Compound, Space group, Theory, Average electron effective mass [m₀]
tetragonal In₂SSe₂, I4₁md, TASK, 0.33